crystal  case  method  remark  E_diss at 0 K [eV]
the gas-phase dissociation GaF(OH)2⁻ → GaF(OH) + OH⁻  -  ωB97M-V//ωB97X-D3(BJ)  not checked against measurements  3.48
gas-phase dissociation LaCl3(SMe2)⁻ → LaCl3⁻ + Me2S  -  ωB97M-V//ωB97X-D3(BJ)  not checked against measurements  0.44
gas-phase fragmentation of IF⁺ to F⁺ and neutral I  -  ωB97M-V//ωB97X-D3(BJ)  not checked against measurements  9.69
gas-phase fragmentation of BH2(NCO)⁺ to H⁺ and neutral BH(NCO)  -  ωB97M-V//ωB97X-D3(BJ)  not checked against measurements  7.26
gas-phase dissociation AlMe(SiMe3)⁺ → AlMe + SiMe3⁺  -  ωB97M-V//ωB97X-D3(BJ)  not checked against measurements  1.83
gas-phase dissociation InMe2(OAc)⁺ → InMe2⁺ + OAc  -  ωB97M-V//ωB97X-D3(BJ)  not checked against measurements  1.83
the gas-phase dissociation Ta(NtBu)(NH2)⁺ → Ta(NH2)⁺ + NtBu  -  ωB97M-V//ωB97X-D3(BJ)  not checked against measurements; a ground state's spin is unsure  6.34
gas-phase dissociation AcOnBu⁺ (rearranged) → CH3CH2CH2CH2OCO⁺ + CH3  parent molecule: butyl acetate  ωB97M-V//ωB97X-D3(BJ)  not checked against measurements  1.94